ordered Ta0.5Nb0.5C(10-10) surface in P-3m1, no. 164, film 8.1 angstroms in thickness
functional: DFT-PBEsol
E_vac − E_F: 4.66 eV

LiTaO3 in Cmcm, (010) surface, 7.5 Å film
functional: DFT-PBE
E_vac − E_F: 4.99 eV

FeSi-type CoSi(001) surface, film 11.0 angstroms in thickness
functional: SCAN
E_vac − E_F: 4.55 eV
experimental value: CoSi (P213): work function = 4.87 eV (polycrystal)

CoGe, thin (100)-oriented layer, ca. 11 Å thick
functional: DFT-PBEsol
E_vac − E_F: 4.56 eV

Au2Y3, thin (100)-oriented layer, ca. 8 Å thick
functional: DFT-PBEsol
E_vac − E_F: 3.49 eV

AlNaGe(100) surface in P4/nmm, no. 129, film 8.4 angstroms in thickness
functional: DFT-PBE
E_vac − E_F: 3.26 eV

WGeSi(110) surface in I4mm, no. 107, film 4.6 angstroms in thickness
functional: DFT-PBE
E_vac − E_F: 4.48 eV

ordered TiSi0.5Ge0.5(010) surface in P21/m, no. 11, film 7.3 angstroms in thickness
functional: DFT-PBEsol
E_vac − E_F: 4.01 eV

CsCl-type HgLa(110) surface in Pm-3m, no. 221, film 16.6 angstroms in thickness
functional: DFT-PBE
E_vac − E_F: 3.02 eV

WMo2 in Fmmm, (001) surface, 13.3 Å film
functional: DFT (LDA)
E_vac − E_F: 4.53 eV

BiGa(100) surface in P4/nmm, no. 129, film 7.0 angstroms in thickness
functional: BLYP
E_vac − E_F: 4.00 eV

AlCuCo(110) surface in F-43m, no. 216, film 7.9 angstroms in thickness
functional: DFT (r2SCAN)
remark: doubtful: the cells may differ in a second way, such as a distortion that only some of them made, so their differences needn't come from the stated change
E_vac − E_F: 3.88 eV

Pb3Y(111) surface in Pm-3m, no. 221, film 8.5 angstroms in thickness
functional: DFT (r2SCAN)
E_vac − E_F: 3.80 eV

Al3Cu4(11-20) surface in R-3m, no. 166, film 6.7 angstroms in thickness
functional: DFT-PBEsol
E_vac − E_F: 4.35 eV

Au2Ag(010) surface in Immm, no. 71, film 4.1 angstroms in thickness
functional: WC
E_vac − E_F: 5.09 eV

BiSnSbTe4, In_{Sn} center in a sheet, 1-in-4 replacement
functional: revPBE
remark: doubtful
E_vac − E_F: 4.73 eV

TaTiRu2 in P4/mmm, (110) surface, 6.5 Å film
functional: DFT-PBE
E_vac − E_F: 4.70 eV

GeSiCSn in R3m, (11-20) surface, 9.4 Å film
functional: DFT-PBEsol
E_vac − E_F: 4.48 eV

MnP-type NiSi in Pnma, (001) surface, 13.8 Å film
functional: DFT-PBEsol
E_vac − E_F: 4.48 eV
experimental value: NiSi (Pnma): work function = 4.82 eV

SnSi3CGe3(010) surface in Cm, no. 8, film 9.6 angstroms in thickness
functional: DFT-PBE
E_vac − E_F: 4.62 eV

NiPtSi2(010) surface in Pmc21, no. 26, film 17.2 angstroms in thickness
functional: DFT-PBE
E_vac − E_F: 4.72 eV

fluorite-type PtSn2 in Fm-3m, (111) surface, 7.6 Å film
functional: DFT-PBEsol
E_vac − E_F: 4.22 eV

FeCo(110) surface in Pm-3m, no. 221, film 4.0 angstroms in thickness
functional: DFT (r2SCAN)
E_vac − E_F: 4.75 eV

Pt in Fm-3m, (001) surface, 7.9 Å film
functional: DFT (LDA)
E_vac − E_F: 6.06 eV
experimental value: Pt (Fm-3m): work function = 5.7 eV (approximate value)

TaZrN2(010) surface in C2/m, no. 12, film 7.6 angstroms in thickness
functional: DFT (r2SCAN)
E_vac − E_F: 3.91 eV

SnIn(010) surface in C2/m, no. 12, film 8.5 angstroms in thickness
functional: DFT-PBE
E_vac − E_F: 3.94 eV

NiFeB2(010) surface in Amm2, no. 38, film 5.7 angstroms in thickness
functional: DFT-PBEsol
E_vac − E_F: 4.82 eV

Mo2Ta(100) surface in Fmmm, no. 69, film 6.3 angstroms in thickness
functional: DFT-PBEsol
E_vac − E_F: 4.00 eV

PtNi(11-20) surface in R-3m, no. 166, film 6.7 angstroms in thickness
functional: DFT-PBEsol
E_vac − E_F: 4.89 eV

IrRu2, thin (0001)-oriented layer, approx. thickness: 13 Å, orientation: {111} (parent cubic basis)
functional: RPBE
E_vac − E_F: 4.80 eV

ScSbSeTe2 in R3m, no. 160, nanosheet, layer count 3
functional: r²SCAN+D3(BJ)
remark: doubtful
E_vac − E_F: 4.04 eV

Au2Sc(001) surface in I4/mmm, no. 139, film 4.4 angstroms in thickness
functional: DFT-PBE
E_vac − E_F: 4.62 eV